{"compound": "ordered W₁.₅Mo₁.₅Al", "space_group": "R32, No. 155", "system": "(101̄0) face, 4.0 Å slab", "method": "r2SCAN meta-GGA", "mean distance to the nearest neighbour [Å]": 2.515, "distance between the film's outermost nuclei [Å]": 2.665, "shortest distance between two atoms [Å]": 2.414}
{"compound": "SrMgAu", "space_group": "Pnma, No. 62", "system": "(001) face, 13.4 Å slab", "method": "r2SCAN meta-GGA", "mean distance to the nearest neighbour [Å]": 2.912, "distance between the film's outermost nuclei [Å]": 12.44, "shortest distance between two atoms [Å]": 2.710}
{"compound": "chalcopyrite-ordered GaAs₀.₅Sb₀.₅", "system": "(110) face, 6.3 Å slab", "method": "HSE06 hybrid DFT", "mean distance to the nearest neighbour [Å]": 2.497, "distance between the film's outermost nuclei [Å]": 4.842, "shortest distance between two atoms [Å]": 2.422}
{"compound": "Y₃NiZn₂Al₃", "space_group": "P6̄2m, No. 189", "system": "(101̄0) face, 18.0 Å slab", "method": "r2SCAN meta-GGA", "mean distance to the nearest neighbour [Å]": 2.692, "distance between the film's outermost nuclei [Å]": 16.75, "shortest distance between two atoms [Å]": 2.593}
{"compound": "FeAuSb₄", "space_group": "P2₁/c, No. 14", "system": "(010) face, 12.8 Å slab", "method": "DFT (PBEsol)", "mean distance to the nearest neighbour [Å]": 2.530, "distance between the film's outermost nuclei [Å]": 10.59, "shortest distance between two atoms [Å]": 2.416}
{"compound": "CoNi", "space_group": "P6̄m2, No. 187", "system": "(112̄0) face, 3.7 Å slab", "method": "DFT (PBEsol)", "mean distance to the nearest neighbour [Å]": 2.322, "distance between the film's outermost nuclei [Å]": 2.323, "shortest distance between two atoms [Å]": 2.248}
{"compound": "Hf₂TiO₆", "space_group": "P4₂/mnm, No. 136", "system": "(001) face, 4.7 Å slab", "method": "HSE06 hybrid DFT", "mean distance to the nearest neighbour [Å]": 1.970, "distance between the film's outermost nuclei [Å]": 2.900, "shortest distance between two atoms [Å]": 1.959}
{"compound": "SnZrBr₆", "space_group": "R3̄, No. 148", "system": "(112̄0) face, 17.1 Å slab", "method": "r2SCAN meta-GGA", "mean distance to the nearest neighbour [Å]": 2.610, "distance between the film's outermost nuclei [Å]": 17.22, "shortest distance between two atoms [Å]": 2.488}